rhombohedral Li$_4$NCl (R$\bar{3}$m), electrons as charge carriers | HSE06 with spin–orbit coupling | highest power factor over relaxation time (300 K) 8.7 ×10¹⁰ W/(m K² s) | highest power factor over relaxation time (600 K) 26 ×10¹⁰ W/(m K² s) | highest power factor over relaxation time (900 K) 51 ×10¹⁰ W/(m K² s)